r²SCAN+D3(BJ) predicts that a nanosheet of triclinic SiAsS (P-1) (number of layers: 1) has a hole effective mass m$_h$* harmonically averaged over directions of 1.400 m_e.
r²SCAN+D3(BJ) predicts that monoclinic In$_2$TeS$_4$ (C2/m) has a hole effective mass m$_h$* harmonically averaged over directions of 0.721 m_e.
r2SCAN gives Pb4SnSeTe4 (I4mm) a hole effective mass m$_h$* harmonically averaged over directions of 0.185 m_e.
N12 gives tetragonal CaZnSi$_2$N$_4$ (I-4) (remark: doubtful) a hole effective mass m$_h$* harmonically averaged over directions of 3.077 m_e.
r²SCAN+rVV10 gives Mg2Ga2S2Se3 (P-3m1) a hole effective mass m$_h$* harmonically averaged over directions of 0.562 m_e.
r2SCAN predicts that hexagonal FrLuS$_2$ (P6$_3$/mmc) has a hole effective mass m$_h$* harmonically averaged over directions of 0.684 m_e.
PBEsol predicts that orthorhombic Cs$_3$H$_2$F (Immm) has a hole effective mass m$_h$* harmonically averaged over directions of 1.048 m_e, a G$_{Hill}$ of 8.57 GPa, a VRH Young's modulus of 21.32 GPa, a Poisson's ratio from the Hill-averaged bulk and shear moduli of 0.243 and a longitudinal sound velocity v$_l$ (polycrystalline) of 2.505 km/s.
PBEsol predicts that orthorhombic SrLaAuSTe$_2$ (Cmcm) has a hole effective mass m$_h$* harmonically averaged over directions of 0.268 m_e, a G$_{Hill}$ of 27.75 GPa, a VRH Young's modulus of 70.19 GPa, a Poisson's ratio from the Hill-averaged bulk and shear moduli of 0.265 and a longitudinal sound velocity v$_l$ (polycrystalline) of 3.507 km/s.